First-principles data

1. BaSrSnO4 [Cmcm]: hybrid DFT (HSE06) calculated density 6.195 g/cm³, average nearest-neighbor distance 2.188 angstrom, a-axis lattice constant 5.809 angstrom, unit-cell edge length b 12.95 angstrom, lattice parameter c 5.813 angstrom, avg. distance from Ba to its 9 NNs 2.825 angstrom
2. Ba3SrCd4Sb4Br4 [Pm]: DFT-PBEsol calculated density 5.520 g/cm³, average nearest-neighbor distance 3.000 angstrom, a-axis lattice constant 8.331 angstrom, unit-cell edge length b 4.815 angstrom, lattice parameter c 13.45 angstrom, lattice angle β of the conventional cell 101.7 degrees
3. In2NSb [Pmc21, orthorhombic]: DFT (r2SCAN) calculated density 6.356 g/cm³, average nearest-neighbor distance 2.358 angstrom, a-axis lattice constant 4.005 angstrom, unit-cell edge length b 7.158 angstrom, lattice parameter c 6.660 angstrom, avg. distance from N to its 4 NNs 2.228 angstrom
4. Ba2Ga2O5 [C2/m, monoclinic]: hybrid DFT (HSE06) calculated density 6.077 g/cm³, average nearest-neighbor distance 2.039 angstrom, a-axis lattice constant 10.83 angstrom, unit-cell edge length b 4.044 angstrom, lattice parameter c 6.336 angstrom, lattice angle β of the conventional cell 103.2 degrees